compound & case & method & remark & ¹⁷⁷Hf isotropic hyperfine parameter a_iso [MHz] & ¹⁷⁷Hf anisotropic hyperfine parameter b (A∥ = a + 2b) [MHz] \\
\hline
m-HfO2 & pair made of a C-on-O substitution and a C-on-O substitution, charge +1, spin 1/2, on the O site with 3 Hf at a mean 2.08 Å and the O site with 3 Hf at a mean 2.08 Å, about C1 symmetry, nucleus: Hf with 6 O at 2.04 to 2.25 Å and 1 C at 2.33 Å, 3.25 Å from the atom with the most spin & r2SCAN on HSE06 geometries & hardly checked against measurements for such a metal; the orbital term is left out, and may be large; the isotropic part lacks core polarization & 51.0 & 4.10 \\